Computed values

Cs2PdTeO6 (P-3m1, trigonal) by HSE06 → volume 19.6 A^3/atom
W2Mo3Se10, Te-for-Se substitution (site 2 of 5) in a sheet, 1 in 20 by PBEsol (remark: doubtful) → EA 3.62 eV
defect chalcopyrite CoGa2S4 by ωB97X → computed maximum gap around the Fermi energy 7.542 eV, computed energy gap between occupied and unoccupied states 7.542 eV, max. atomic spin moment m_s 2.542 μ_B
TaNb4Mn5 (P4/mmm, tetragonal) by PET-OMat-S (machine-learned potential) → elastic constant C44 69.46 GPa, Poisson's ratio from the Hill-averaged bulk and shear moduli 0.311, longitudinal acoustic velocity (polycrystalline average) 5.932 km/s, S-wave velocity of the polycrystalline material 3.105 km/s, Debye temperature from elastic wave velocities 424.5 K
NaAg3HfS4 (P-43m, cubic), Hg-for-Na substitution, 1 in 4 by r²SCAN+rVV10 → substitutional energy 3.31 eV
Cd3HgZnS5 (R3m), (11-20) surface, 8.1 Å film by HSE06 → surface energy per unit area 0.32 J/m²
Y2Fe3Si (P63/mmc), (10-10) surface, 8.8 Å film by r2SCAN → net magnetic moment μ 1.17 μ_B/atom
SrTeH2F4 (P-1) by PBEsol (remark: doubtful) → effective mass of electrons 0.54 m₀